Within r2SCAN, A15 V3Sb (remark: doubtful: the average over energy may be far from the value at the Fermi level itself, and can even change the other way) is found to have a mean density of states in a window of roughly ±0.2 eV centred on EF of 0.473 states/eV per atom.

Within LDA+U, cubic PbTiO3 [Pm-3m] is found to have a harmonic average of the effective mass of holes over crystal directions of 0.429 m_e.

Within r2SCAN, ordered Sb2S0.5Se2.5 [C2/m] (ε_biax = -2.4% in the (001) plane) is found to have a d_max from Se to its first coordination shell of 3.366 Å and an out-of-plane strain ε⊥ for the (001) orientation of 1.925 %.

Within MACE-MPA-0 (machine-learned potential), LaAuAl [C2/m] is found to have a lowest Γ-point phonon frequency excluding acoustic modes (imaginary reported as negative) of 44.71 cm^-1.

Within PBEsol, LuHfIn [P4/nmm] is found to have a ΔHf of -0.23 eV atom⁻¹.

Cs2Rb2AuBr2Cl [P2/m] was studied in PET-OMat-S (machine-learned potential), where its lowest Γ-point phonon frequency excluding acoustic modes (imaginary reported as negative) equals 27.38 cm^-1.

Within PET-OMAD-S (machine-learned potential), BaAgSn6 [P4/mmm] is found to have an elastic stiffness coefficient c44 of 1.38 GPa and a Poisson's ratio νH in the Hill approximation of 0.453.

CrPd12Zn3 [P4/mmm] was studied in PBEsol, where its lowest Γ-point phonon frequency excluding acoustic modes (imaginary reported as negative) equals 54.10 cm^-1.

Within HSE06, CaInAlSe4 [I-4] (+2% biaxial strain in (100), no Poisson relaxation) is found to have a theoretical Eg (direct) of 3.191 eV, an elastic strain energy of 3.629 meV atom⁻¹ and an average of the two in-plane principal stresses (tension taken as positive) of 0.974 GPa.

Within r2SCAN, PuRu [Pm-3m] (+1.6% uniaxial deformation along [110]) (remark: doubtful) is found to have a lowest Γ-point phonon frequency excluding acoustic modes (imaginary reported as negative) of 126.0 cm^-1.

Within rev-vdW-DF2, Te3Se4 [C2/m] (P = 3 GPa) is found to have a mean density of states in a window of roughly ±0.2 eV centred on EF of 0.331 states/eV per atom.

V3GaC [Cmcm] (P = 3 GPa) was studied in rSCAN, where its theoretical bandgap equals 0.00 eV.

CaFeF5 [Immm] was studied in PBEsol (remark: doubtful: it relaxed to a cell whose proportions differ from the given one's by over 8%), where its magnetic moment per atom equals 0.00 Bohr magnetons per atom.

Within r2SCAN, Ta2Pd3Pt3 [Pmmm] is found to have a D_calc of 17.09 g/cm3, a mean NN distance of 2.771 Å, a cell length a of 3.917 Å, a b-axis lattice constant of 3.920 Å, a c lattice constant of 8.012 Å and a mean distance d_avg of the 12 nearest atoms from the Ta site of 2.792 Å.

CuAg3Au3In5 [P3m1] was studied in PBEsol, where its mean density of states in a window of roughly ±0.4 eV centred on EF equals 0.370 states/eV per atom.

Ni2Cu [P2/m] was studied in EAM (force field), where its volume equals 11.2 Å³ per atom.

Within r2SCAN, PdCo2PtGe2 [P3m1] is found to have a volume of 13.6 Å³ per atom.

In7GaP2As6 [Pmm2] (+2% biaxial strain in (001), no Poisson relaxation) was studied in r2SCAN, where its elastic strain energy equals 8.699 meV atom⁻¹ and its average of the two in-plane principal stresses (tension taken as positive) equals 2.507 GPa.

Within r2SCAN, BaSrSeTe [R3m] is found to have a theoretical bandgap of 2.08 eV.

Within mBEEF, TaPt3 [Pm-3m] is found to have a ΔHf of -0.61 eV atom⁻¹.

Pb3Ni2O5 [Cmmm] was studied in LDA, where its magnetic moment per atom equals 0.00 Bohr magnetons per atom.

Within PET-OMat-S+D3(BJ) (machine-learned potential), KVN2 [Fd-3m] is found to have a volume of 17.5 Å³ per atom.

Within MACE-MPA-0 (machine-learned potential), Cr2FePtNi2 [P4mm] is found to have a lowest Γ-point phonon frequency excluding acoustic modes (imaginary reported as negative) of 84.83 cm^-1.

Within PBEsol, Al3BAs3Sb [Amm2] (-2% uniaxial deformation along [001]) is found to have an elastic strain energy of 2.279 meV atom⁻¹ and a uniaxial stress (+ tensile, − compressive) of -1.628 GPa.